Formula; Case; Theory; Remark; Result
HfSSe (Se-Hf-S from the bottom) on HfS2 bilayer midway between AbC AcB and AbC BaC stacking; sites lettered from the bottom, anions in capitals, strained to a common lattice; optB86b-vdW; "not checked against measurements; sensitive to the choice of valence shells"; "total energy relative to the AbC AcB stacking 13.59 meV per unit cell; interlayer gap Δz between the interfacial atomic planes 3.164 angstrom"
an antiparallel bilayer of MgCl2 on PtS2 in AbC CbA stacking; sites lettered from the bottom, anions in capitals, strained to a common lattice; rev-vdW-DF2; not checked against measurements; "total energy relative to the AbC AcB stacking 55.70 meV per unit cell; interlayer gap Δz between the interfacial atomic planes 3.649 angstrom; electrostatic potential jump from the vacuum below to the vacuum above 87.6 mV"
antiparallel bilayer of CdCl2 on SnSe2 with its upper layer shifted 5/6 of the cell's long diagonal from AbC CbA stacking; sites lettered from the bottom, anions in capitals, strained to a common lattice, AbC AcB is at 1/3; r2SCAN+rVV10; not checked against measurements; "total energy relative to the AbC AcB stacking 41.12 meV per unit cell; interlayer gap Δz between the interfacial atomic planes 3.520 angstrom; electrostatic potential jump from the vacuum below to the vacuum above 44.9 mV"
antiparallel bilayer of CdI2-type ZnBr2 on ZrS2 with its upper layer shifted 5/12 of the cell's long diagonal from AbC CbA stacking; sites lettered from the bottom, anions in capitals, strained to a common lattice, AbC AcB is at 1/3; r2SCAN+rVV10; not checked against measurements; "total energy relative to the AbC AcB stacking 8.12 meV per unit cell; interlayer gap Δz between the interfacial atomic planes 3.211 angstrom; electrostatic potential jump from the vacuum below to the vacuum above 96.3 mV"
ZrSSe-on-SnS2 bilayer, AbC CbA stacked, with the ZrSSe layer ordered S-Zr-Se upward; sites lettered from the bottom, anions in capitals, strained to a common lattice; rev-vdW-DF2; "not checked against measurements; sensitive to the choice of valence shells"; "total energy relative to the AbC AcB stacking 62.47 meV per unit cell; interlayer gap Δz between the interfacial atomic planes 3.543 angstrom"
ZrSSe (Se-Zr-S from the bottom) on SnSe2 bilayer midway between AbC AcB and AbC BaC stacking; sites lettered from the bottom, anions in capitals, strained to a common lattice; HSE06-D3(BJ) on r2SCAN+rVV10 geometries; "not checked against measurements; sensitive to the layer spacing, which this method didn't relax"; total energy relative to the AbC AcB stacking 13.81 meV per unit cell